{"formula": "In₃AlMg₂Y₆", "sg": "No. 107", "xc": "GGA-PBEsol", "lowest optical phonon at the zone centre (negative if imaginary) [cm⁻¹]": 63.01}
{"formula": "AlWS₄", "sg": "No. 65", "case": "applied [100]–[001] shear of +5.4%", "xc": "r²SCAN", "lowest optical phonon at the zone centre (negative if imaginary) [cm⁻¹]": -156.0}
{"formula": "RbF₂", "sg": "No. 139", "xc": "r²SCAN", "lowest optical phonon at the zone centre (negative if imaginary) [cm⁻¹]": 96.86}
{"formula": "magnesium sulfate (MgSO₄)", "sg": "No. 82", "case": "-1% axial strain in the [001] direction", "xc": "GGA-PBEsol", "lowest optical phonon at the zone centre (negative if imaginary) [cm⁻¹]": 81.70}
{"formula": "GaIn₃Se₂S₂", "sg": "No. 160", "case": "-1.5% axial strain in the [11-20] direction", "xc": "rVV10", "lowest optical phonon at the zone centre (negative if imaginary) [cm⁻¹]": 19.48}
{"formula": "Sc₆Mg₂O", "sg": "No. 225", "xc": "HISS", "lowest optical phonon at the zone centre (negative if imaginary) [cm⁻¹]": 50.35}
{"formula": "HgLiNaF₆", "sg": "No. 149", "xc": "LDA", "lowest optical phonon at the zone centre (negative if imaginary) [cm⁻¹]": 69.72}
{"formula": "VPd2Pt", "sg": "P4/mmm", "case": "-2.4% biaxial strain in the (100) plane, other dimensions held", "xc": "SevenNet-l3i5 (machine-learned potential)", "lowest optical phonon at the zone centre (negative if imaginary) [cm⁻¹]": 59.61}